DFT results

Crystal; Symmetry; Functional; Result
Li4TaO5; I4/m; r2SCAN meta-GGA; "shear modulus 66 GPa; Young's modulus 160 GPa"
As2Te2S; R-3m; DFT-LDA; magnetic moment 0.0 μB/atom